Within r2SCAN+rVV10, the reaction Hf(NMe2)4 → HfC8H24N4(H)* (in which the surface's O-H bond parts, with what it took from the surface in brackets; Hf(NMe2)4 = tetrakis(dimethylamido)hafnium) at a full inhibitor layer of CF3COOH (bound by CF3COOH + OH* → C2O2F3* + H2O; 4.2 per nm²), less one molecule per cell, on non-crystalline HfO₂ with 6.7 surface OH groups per square nanometer (1.19 nm² supercell) (remark: not checked against measurements; from a constrained structure, not a true saddle; one patch of a glass that a learned potential made) is found to have an energy of the transition state with respect to the separated reactants of -0.88 eV, an activation energy Ea referenced to the adsorbed state of 0.08 eV and a ΔETS, inhibited minus uninhibited surface, each at its best site of 1.57 eV.

Within optB88-vdW//r2SCAN+rVV10, the reaction RuO4 → RuO3* + O* at a full inhibitor layer of hexafluoroacetylacetone (enol) (bound by Hhfac → C5HO2F6* + ½ H2; 2.5 per nm²), less one molecule per cell, on bare Ru(0001) (1.57 nm² cell) (remark: not checked against measurements; from a constrained structure, not a true saddle; the inhibitors move aside, over an unknown barrier) is found to have an energy of the transition state with respect to the separated reactants of -3.62 eV, an activation energy Ea referenced to the adsorbed state of 0.45 eV and a ΔETS, inhibited minus uninhibited surface, each at its best site of 0.94 eV.